First-principles data

Compound & System & Method & Remark & d_min(C–F) [Å] & Longest C–F bond length [Å] & d(C–C) [Å] & Height along the surface normal, measured from the adsorbate-free slab's topmost heavy atom [Å] \\
\hline
hydroxylated m-HfO2(-111) surface with terminal OH, bridging OH and H2O coverages of 2.3, 2.3 and 2.3 nm⁻² & C atom (bonded to 3 F and C; one of 2 alike) of intact adsorbed hexafluoroacetylacetone (enol), surface coverage 0.76 nm⁻² & r2SCAN+rVV10 & at best metastable, as a reacted form is lower; a bond of the surface opens & 1.33 & 1.36 & 1.55 & 1.0 \\